rev-vdW-DF2 run on O diffusion in Ru (bulk) (remark: the same calculation in r2SCAN missed its lab check) finished: energy of the substitutional O above the most stable state of O there = 0.30 eV, energy of the interstitial O above the most stable state of O there = 0.00 eV
RPBE run on diffusion of O along the Σ11 (113)[1-10] symmetric tilt GB in fcc Ir (remark: the same calculation in r2SCAN missed its lab check) finished: energy of the substitutional O above the most stable state of O there = 0.00 eV, energy of the interstitial O above the most stable state of O there = 0.62 eV
RPBE run on O diffusion along the coincidence interface of Ir(111) with N-terminated wurtzite AlN(000-1), matched at 4:3 surface cells, rotated by 30°, AlN strained by 1% and 1% (remark: the same calculation in r2SCAN missed its lab check; an idealized interface) finished: energy of the substitutional O above the most stable state of O there = 0.66 eV
RPBE run on O diffusion along the Σ9 (114)[1-10] symmetric tilt grain boundary in bcc W (remark: the same calculation in r2SCAN missed its lab check) finished: energy of the substitutional O above the most stable state of O there = 1.10 eV, energy of the interstitial O above the most stable state of O there = 0.00 eV